clean Mo(110), bis(diethylamino)silane adsorbed on a full inhibitor layer of butanethiol (bound by BuSH → C4H9S* + ½ H2; 5.9 per nm²), 1.54 nm² cell, gas at 10 Pa / transition-state theory on rev-vdW-DF2//r2SCAN+rVV10 (remark: not checked against measurements; with estimated vibrations) / log₁₀ of the equilibrium fractional surface coverage of the undissociated molecule at 250 °C, reactions excluded: -11.3